First-principles data

Task: estimate the r2SCAN meta-GGA result for HfNbZn2 [P4/mmm].
Answer: Fermi-level density of states g(EF) in the presence of SOC 0.51 per eV per atom and cohesive energy per atom with spin-orbit coupling (SOC) 4.00 eV atom⁻¹